DFT results

formula	symmetry	method	result
TiSrO3	R-3, #148	DFT-r2SCAN	elastic constant (C15) 22.6 GPa
AlZnCu4	C2/m, #12	DFT-r2SCAN	elastic constant (C44) 107 GPa; elastic constant (C55) 55.9 GPa; elastic constant (C66) 106 GPa; elastic constant (C15) 3.0 GPa; elastic constant (C25) -1.5 GPa; elastic constant (C35) 0.7 GPa